Formula; Symmetry; System; Theory; Remark; Result; experiment
Rb2AuNiF6; Fm-3m; -; TASK; -; calculated bandgap energy 0.0 eV; -
ordered W0.25Mo0.75S1.5Se0.5; Imm2, #44; at 1 gigapascals; r2SCAN+rVV10; -; volume per atom 18 A^3/atom; -
Ni4Cu3; I4/mmm, #139; -; DFT (PBEsol); -; "C13 170.1 GPa; C33 256.4 GPa; C44 119.9 GPa; highest spin moment of any atom 0.466 μ_B; ν_VRH 0.321; polycrystalline P-wave velocity 5.745 km/s"; -
NiCu2Sn4; C2/m, #12; -; DFT (PBEsol); -; lowest zone-center optical phonon frequency (negative if imaginary) 73.57 cm^-1; -
Ta3Co5; Cmmm, #65; -; DFT (PBEsol); doubtful; "index of refraction at 589 nm 4.368; Im(ñ) at 589 nm 3.756; Im(ñ) at 193 nm 2.746"; -
ordered RbCuS0.5Te0.5; Amm2, #38; -; DFT (r2SCAN); -; formation energy from the elements -0.8 eV/atom; -
HfTi2Cu4Si4; Imm2, #44; ε_biax = -1% in the (010) plane; DFT (r2SCAN); -; "distance from copper to the furthest atom in its first coordination sphere 2.489 angstrom; strain perpendicular to the (010) plane 0.928 %"; -
Cs2NiRhS4; P2/c, #13; uniaxially strained by -1% along [010]; HSE12; doubtful; calculated bandgap energy 0.3 eV; -
Hf5Cd4Al; P4/mmm; +1.5% biaxial strain in the (001) plane, other dimensions held; r2SCAN+SOC; -; near-Fermi-level density of states (DOS, window half-width ≈ 0.2 eV) 0.865 states/eV per atom; -
CuAlS2; Pmn2_1, #31; -; DFT (PBEsol); -; "energy at which optical absorption first reaches 10 per micrometre 2.374 eV; reflectance at 589 nm 27.61 %; index of refraction at 589 nm 3.177; Im(ñ) at 589 nm 0.329"; CuAlS2 (chalcopyrite, I-42d): refractive index = 2.4
Co3PtNi2; I41/amd; -; DFT (r2SCAN); -; magnetization M 1.2 Bohr magnetons per atom; -
Rb3TaTe4; I-43m, #217; ε_biax = +2.4% in the (001) plane; DFT (r2SCAN); -; "mh* (harmonic average over directions) 0.906 mₑ; energy relative to the unstrained structure 4.200 meV per atom; direction-averaged in-plane stress σip (positive for tension) 0.630 GPa"; -
Fe2P; I4/mcm, #140; -; DFT (r2SCAN); -; "mass density 7.237 g/cm3; mean nearest-neighbour (NN) spacing 2.275 angstrom; unit-cell parameter a 5.168 angstrom; c-axis lattice parameter 4.903 angstrom; Fe-site bond length averaged over the 4 nearest neighbours 2.275 angstrom"; Fe2P (P-62m): density = 6.85 g/cm³
HfTa2Pt2S10; C2/m, #12; at 1.5 gigapascals; rev-vdW-DF2; -; near-Fermi-level density of states (DOS, window half-width ≈ 0.4 eV) 0.288 states/eV per atom; -
Cu3AsTe4; Pmn2_1, #31; ε_biax = +1.5% in the (001) plane; PET-OMat-S (machine-learned potential); -; "energy relative to the unstrained structure 3.290 meV per atom; direction-averaged in-plane stress σip (positive for tension) 1.308 GPa"; -
double perovskite LiLa2RuO6; -; ε_biax = +1.2% in the (001) plane; hybrid DFT (HSE06); -; "energy at which optical absorption first reaches 10 per micrometre 3.550 eV; reflectance at 589 nm 16.64 %; index of refraction at 589 nm 2.378; Im(ñ) at 589 nm 0.000; index of refraction at 193 nm 2.840; Im(ñ) at 193 nm 0.639"; -